Q: What does HSE06 give for Sr₂SiO₄(0 0 1) surface in Fddd (film 12.9 angstroms in thickness)?
A: The average nearest-neighbor distance is 1.871 Å, the film thickness measured between the outermost atomic centers is 11.22 Å and the minimum atomic pair distance r_min is 1.632 Å.

Q: What does PBEsol give for Cs₈SeCl₅Br₂ in Imma (middle dopant–dopant configuration)?
A: The calculated maximum bandgap in the neighbourhood of the Fermi energy is 3.053 eV and the calculated energy separation between the highest filled and lowest empty states is 0.039 eV.

Task: estimate the vdW-DF-C09 result for a neutral boron interstitial (Bᵢ) in Rh₃ScC in Pm-3m (pure-element reservoirs, 35-atom supercell) (remark: doubtful: it includes the strain energy of another functional's geometry).
Answer: formation enthalpy 1.78 eV

Q: What does EAM (force field) give for TaMo5 in P-3m1?
A: The volume is 15.9 Å³ per atom.

Task: estimate the PBEsol result for Mo₂W₃Nb₄ in P-3m1.
Answer: B_0 248 GPa

Task: estimate the SCAN+rVV10 result for Ga₃AuHf₃(1 0 0) surface in C2/m (film 9.6 angstroms in thickness).
Answer: mean density of states in a window of roughly ±0.2 eV centred on E_F 0.697 states/eV per atom

Q: What does HSE06 give for Nb₈Cu₂O₂₁ in C2/m?
A: The enthalpy of formation is -2.50 eV atom⁻¹.

Q: What does HSE06 give for a substitutional tin impurity at the arsenic site (SnAs) (site 5 of 6) in In₇As₆Sb in P1 (1/12 substitution)?
A: The calculated energy separation between the highest filled and lowest empty states is 0.000 eV.